- Pb₂MgMn₂Se₃Br₄ [C2/m]: r2SCAN+U+rVV10 G 20 GPa, Young modulus 51 GPa
- Bi₂Ru₂O₇ [Fd-3m]: DFT-r2SCAN total magnetic moment per atom 0.00 μ_B/atom
- ScHfN₂ [I4₁/amd]: DFT-r2SCAN ρ 9.15 g/cm^3, E_compound − E_competing phases -8 meV/atom, cohesive energy (E_coh) 7.13 eV/atom, D(E_F) 0.22 per eV per atom
- Y₂HfO₂N₂ [Pbam]: DFT-r2SCAN E_f -2.76 eV/atom
- (11-23)-oriented GaAl₄As₅ surface [R3m]: DFT-r2SCAN surface energy σ 0.97 J/m^2
- SrGaSn [P-6m2]: DFT (LDA) K_0 47 GPa
- (101)-oriented Ti₂Ni₂Sn surface [P4₂/mnm], NSP calculation: DFT-r2SCAN surface energy σ 1.78 J/m^2
- BaB₃N₃F₂ [P-1]: r2SCAN+rVV10 ρ 3.69 g/cm^3, E_compound − E_competing phases 36 meV/atom, cohesive energy (E_coh) 6.43 eV/atom